Formula; System; Functional; Remark; Solution energy (from the free gas, negative if bound) [eV]; Zero-point correction to the solution energy [eV]
a-Y₂Si₂O₇; one Ar atom, energetically preferred site in one glass model, centered 2.52 Å from the nearest atom of the unperturbed network, closest approach Ar–O at 2.70 Å; r2SCAN+rVV10; "not checked against measurements; a learned potential made the glass"; 0.43; 0.03